Computed values

Calculations on a Ga atom (bonded to 5 O; 3.41 Å from the defect) at an O vacancy with one H 3.2 Å away (charge -1; as H on metal; the missing O was bonded to 3 Ga; the metals nearest to the vacant site are Ga at 1.6 Å, In at 1.8 Å, Ga at 2.1 Å, Ga at 3.1 Å and Ga at 3.4 Å) in amorphous In-Ga mixed oxide with a molar In-to-Ga ratio of 1:5 with LAK on r2SCAN geometries (remark: such values missed their lab check; a learned potential made the glass; metals trap two of the electrons, and in HSE06 such forms are almost never as stable as charge +1) yield a ⁷¹Ga quadrupole coupling C_Q (eQV_zz/h) of 12.5 MHz. Calculations on a Cd_Ga-Zn_Ga pair in gallium nitride (charge -1, spin 1/2, about C1 symmetry, nucleus: N with 3 Ga at 1.92 to 1.93 Å and 1 Zn at 2.02 Å, 3.07 Å from the atom with the most spin) with hybrid DFT (HSE06) yield an isotropic ¹⁴N hfcc of 11.9 MHz, a ¹⁴N anisotropic hyperfine constant b (A∥ = a + 2b) of 5.94 MHz, an integrated spin magnetization in the atom's Voronoi volume of 0.113 electrons, a PAW-sphere s spin population of the atom of 0.006 electrons and a net p-electron spin within the atom's projector augmented-wave sphere of 0.081 electrons. With r2SCAN + one-dimensional multiphonon theory with HSE06 coupling, we obtain for the Au_Al defect in corundum (aluminum oxide) (μ_tot(q = +1) = 1 μB, μ_tot(q = 0) = 2 μB) (remark: the carrier changes its orbital on the way; from an extrapolated curve; other routes probably dominate; depends on where the coupling is taken; such values missed their lab check badly, and real capture can be far faster) a hole capture cross section by direct multiphonon emission at room temperature for the defect in charge state 0 of 1.4e-19 cm². Calculations on gaseous PbOF2 (name: difluorooxolead) with binary-encounter-Bethe (BEB) theory on G0W0 levels//ωB97X-D3(BJ) (remark: this method missed its lab check; too low, as an outer core shell is left out) yield a total electron-impact ionization cross section at the peak of 7.49 Å². Calculations on the reaction Ti* + Htfac(g) → Ti(tfac)* + H* (on O) (tfac = trifluoroacetylacetonate) at a top Ti atom (originally bonded to 5 O) on bare anatase TiO2 (101) slab (1.55 nm² slab cell) with HSE06-D3(BJ)//r2SCAN+rVV10 (remark: not checked against measurements) yield an energy of reaction for ligand uptake of -1.36 eV. With transition-state theory on RPBE with r2SCAN+rVV10's prefactor, we obtain for an isolated Pt adatom on Ta(100) (remark: the same calculation in r2SCAN+rVV10 missed its lab check on barriers; the prefactor is assumed, and may be tenfold off) an exchange frequency per pathway with a surface atom at 25 °C of 5.1e-22 s⁻¹, an exchange frequency per pathway with a surface atom at 100 °C of 2.9e-15 s⁻¹, an exchange frequency per pathway with a surface atom at 250 °C of 1.4e-07 s⁻¹ and an exchange frequency per pathway with a surface atom at 400 °C of 0.0026 s⁻¹. Calculations on parallel bilayer GaSe-type AlSe, AbbA BccB to AbbA CaaC sliding pathway (stacking listed bottom to top, anions in uppercase) with r2SCAN+rVV10 (remark: not checked against measurements) yield a second-order 2D elastic constant C11 of a single sheet of 82.7 N/m and a second-order 2D elastic constant C12 of a single sheet of 20.6 N/m. Calculations on C on O's site next to Ti on Hf's site in HfO2 (space group Pca21) (charge +2, at a 3-fold site of O, C1 symmetry, atom: the defect's C, with 2 O, 1 Ti and 1 Hf as neighbours) with DFT (r2SCAN) yield an on-site IFC along the stiffest principal axis (rest of the lattice fixed) of 32.1 eV/Å², a second-largest eigenvalue of the single-atom Hessian (all other atoms frozen) of 16.3 eV/Å² and a smallest eigenvalue of the on-site force-constant matrix with all other atoms held fixed of 15.8 eV/Å². With PBE0-D3(BJ)/SMD//B3LYP-D4, we obtain for OH⁻ attack on a GeH2(SiH3)-SiH3 cluster representing SiGe with Ge–Si bond rupture in aqueous medium (no added explicit water, 1 mol L⁻¹ etchant, direct reaction path bypassing any adduct) (remark: this method missed its lab check; the change with temperature is unreliable; with so few waters the barrier may be far off; ωB97M-V's barriers for Ge and SiGe are far above those from measured etch rates) a lg(k/s⁻¹) per bond from Eyring theory at 80 °C and c(etchant) = 1 mol/L of 1.5. Calculations on Au on Si's site next to interstitial Cr in diamond cubic Si (space group Fd-3m) (charge 0, spin 3/2, about C3v symmetry, nucleus: Si with 4 Si at 2.32 to 2.42 Å and 1 Cr at 2.51 Å, 2.51 Å from the atom with the most spin, mean of 3 alike) with hybrid DFT (HSE06) (remark: may be spin-contaminated; sensitive to the k-mesh; the isotropic part lacks core polarization) yield a ²⁹Si principal hyperfine coupling constant (smallest in magnitude) of 7.89 MHz, a ²⁹Si hyperfine parameter A2 (principal values ordered by magnitude) of 8.48 MHz and a ²⁹Si HF tensor principal value Aii (largest in magnitude) of 12.4 MHz. With r2SCAN+rVV10//rev-vdW-DF2, we obtain for the reaction CH3CH2I* → CH2CH2I* + H* on Ir(111) precovered with 1.9 (Cp) per nm² (1.61 nm² cell) (remark: the same calculation in rev-vdW-DF2 missed its lab check on clean surfaces' barriers; the layer has a lower arrangement that the search missed; further bonds break past the saddle) a forward activation barrier from the adsorbed reactant of 0.26 eV and a reverse Ea relative to isolated adsorbed products of 0.58 eV. With DFT (r2SCAN), we obtain for an O atom (bonded to 2 In and 2 Zn; to 2 In and 3 Zn without the defect; 2.87 Å from the defect) at an O vacancy holding two H (charge 0; as two H on metals; the missing O was bonded to 2 In and 2 Zn; nearest metals In at 2.1 Å, Zn at 2.2 Å, Zn at 2.4 Å, In at 2.8 Å and Zn at 3.0 Å) in amorphous In-Zn oxide (In:Zn = 1:2) (remark: not checked against measurements; a learned potential made the glass; includes a lasting rearrangement of the glass; with the core hole its sign may differ) an O 1s binding energy shift without final-state effects, relative to the O average in the defect-free film of 0.18 eV and an initial-state O 1s core-level binding energy shift relative to the same atom in the defect-free structure of 0.27 eV. With HSE06 on r2SCAN geometries, we obtain for crystalline AlP (F-43m) containing 6.25 C_Al impurities per hundred Al sites (1.5×10²¹ cm⁻³) (periodically repeated neutral dopants, lattice constants fixed at the undoped r2SCAN values, no SOC) (remark: not checked against measurements) a calculated intrinsic band gap of the host material of 2.284 eV. Calculations on a hydroxyl's O at interstitial H (charge +1) in amorphous mixed oxide of indium, gallium and zinc in the atomic proportions 1:4:1 with r2SCAN with half a core hole (remark: such values missed their lab check; a learned potential made the glass; some sites include a lasting rearrangement of the glass) yield an avg. O K-edge XAS ΔE_onset (32 sites, ref. same atom without defect) of 1.99 eV, an O K-edge XANES onset shift vs. the same atom without the defect (min of 32 sites) of 1.18 eV, a displacement of the oxygen K-edge absorption threshold energy from the same atom's defect-free value, maximum over 32 sites of 2.60 eV, a 1σ width of the distribution of O K-edge absorption onset shifts over 32 sites of 0.39 eV, an averaged shift in the absorption threshold energy of the O K edge relative to the same atom without the defect, 7 sites bonded to 2 Ga of 1.78 eV and an E_onset(defect) − E_onset(defect-free) for the O K edge of the same atom, averaged over the 6 sites bound to 1 Ga and 1 Zn of 2.12 eV. With r2SCAN+rVV10, we obtain for the band of the bend of OH bonded to Si (mixed with the motion of the slab's own bonds; the 3rd highest in wavenumber of 3 such; one mode per cell) at the reacting site after the step O-H* + O-MoCl4* → (O)2MoCl3* + HCl (earlier: MoCl5 binds at O-H and loses Cl as HCl) on amorphous SiO2 surface carrying 4.1 × 10¹⁴ OH/cm² (1.5 nm² per periodic cell) (remark: one small patch, and a learned potential made the glass; the product may have lower forms) a contribution of the assigned motion to the band of 66 %. With rev-vdW-DF2, we obtain for Al(CH3)F adsorbed on Al-terminated Ni2Al3(10-11) (remark: this method missed its lab check) a formation energy referenced to solid Al and gas-phase CH4, HF and H2 of -1.86 eV.